DFT results

O diffusion in the Cu bulk
functional: DFT (r2SCAN)
remark: this method missed its lab check
overall diffusion activation energy (migration plus any defect formation): 0.59 eV

Rh self-diffusion along the Σ7 (321)[-111] symmetric tilt grain boundary in fcc Rh
functional: DFT (r2SCAN)
remark: this method missed its lab check
activation energy for diffusion along [-111] (including any defect formation energy): 1.60 eV
activation energy for diffusion along [1-45] (including any defect formation energy): 1.94 eV
activation energy difference relative to bulk diffusion, along the easiest direction: -2.10 eV

O diffusion in the Mo bulk
functional: DFT (PBEsol)
remark: the same calculation in r2SCAN missed its lab check; the saddle lies below the minimum in this method, so it's no true barrier
overall diffusion activation energy (migration plus any defect formation): -0.07 eV